Calculated properties

CSe2 in P42/mnm by optB88-vdW (remark: without LO-TO splitting) => top optical phonon 1240 cm-1
CrP2 in #187 by vdW-DF3-opt1 (remark: without LO-TO splitting) => top optical phonon 528 cm-1
InAl3N4 in Pm, +3% biaxial strain in the (001) plane by PBEsol (remark: without LO-TO splitting) => top optical phonon 731 cm-1
ZrNbSi2As2 in #99 by r2SCAN (remark: without LO-TO splitting) => top optical phonon 365 cm-1
BaZn2Si in R3m by MACE-MPA-0 (machine-learned potential) (remark: without LO-TO splitting) => top optical phonon 238 cm-1
MgAg4P2 in P42/mnm by MACE-MPA-0 (machine-learned potential) (remark: without LO-TO splitting) => top optical phonon 371 cm-1
MgZn6S6Se in #160 by PET-OMat-S+D3(BJ) (machine-learned potential) (remark: without LO-TO splitting) => top optical phonon 400 cm-1
Cs3Rb2AuSbP in R3m by PET-OMAD-S (machine-learned potential) (remark: without LO-TO splitting) => top optical phonon 309 cm-1
Cd2Mg3S3Se2 in #44 by PET-OMAD-S (machine-learned potential) (remark: without LO-TO splitting) => top optical phonon 365 cm-1
C7H9NO6S in #2, at 1 GPa by r2SCAN+D3(BJ) (remark: without LO-TO splitting) => top optical phonon 3241 cm-1
Cd3Hg2ZnTe6 in P3m1 by Stillinger-Weber (force field) (remark: without LO-TO splitting) => top optical phonon 260 cm-1
Y4InTe2S in #139 by PET-OMat-S (machine-learned potential) (remark: without LO-TO splitting) => top optical phonon 229 cm-1
TiSi in Cmmm, +1.5% uniaxial strain along [001], other dimensions held by PBEsol (remark: without LO-TO splitting) => top optical phonon 348 cm-1
C6H10O3 in #145, at 4 GPa by rVV10 (remark: without LO-TO splitting) => top optical phonon 3256 cm-1
Rb2HgSnSe4 in I-42m by PBEsol (remark: without LO-TO splitting) => top optical phonon 231 cm-1
Fe3Ni5 in #65 by SevenNet-l3i5 (machine-learned potential) (remark: without LO-TO splitting) => top optical phonon 275 cm-1
Fe4Ni5 in #87 by PBEsol (remark: without LO-TO splitting) => top optical phonon 295 cm-1
Ti5TaPt6 in #65 by PET-OMat-S (machine-learned potential) (remark: without LO-TO splitting) => top optical phonon 267 cm-1
TaCu5 in #189 by ADP (force field) (remark: doubtful: it relaxed to a cell whose proportions differ from the given one's by over 8%; without LO-TO splitting) => top optical phonon 263 cm-1
Zn6Te5Se in #12 by SevenNet-0 (machine-learned potential) (remark: without LO-TO splitting) => top optical phonon 134 cm-1
SrB6 in #221, -1.5% uniaxial strain along [110] by PET-OMat-S (machine-learned potential) (remark: without LO-TO splitting) => top optical phonon 1200 cm-1
CaCo2Sn7 in #139 by MACE-MPA-0 (machine-learned potential) (remark: without LO-TO splitting) => top optical phonon 186 cm-1
Ta2Ir3Co3 in #187 by PET-OMat-S (machine-learned potential) (remark: without LO-TO splitting) => top optical phonon 236 cm-1
Ti2RuRhCo2Al2 in #115 by PET-OMat-S (machine-learned potential) (remark: without LO-TO splitting) => top optical phonon 389 cm-1
GaInS2 in #166 by PET-MAD-S 1.6 (machine-learned potential) (remark: without LO-TO splitting) => top optical phonon 299 cm-1
NaK3ZrSe2S2 in #35 by PBEsol (remark: without LO-TO splitting) => top optical phonon 394 cm-1
Mg2PbHg4Se7 in #160 by PET-OMat-S (machine-learned potential) (remark: without LO-TO splitting) => top optical phonon 271 cm-1
HfPtAu7 in #44 by SevenNet-0 (machine-learned potential) (remark: without LO-TO splitting) => top optical phonon 130 cm-1
Y3Os2Au in #123 by SG4 (remark: without LO-TO splitting) => top optical phonon 224 cm-1
Ti2SiMoC4 in #156 by HSE06 (remark: without LO-TO splitting) => top optical phonon 787 cm-1
TiAuAg in #107 by PBEsol (remark: without LO-TO splitting) => top optical phonon 231 cm-1
Ca2IrBiO6 in #148 by MACE-MPA-0 (machine-learned potential) (remark: without LO-TO splitting) => top optical phonon 563 cm-1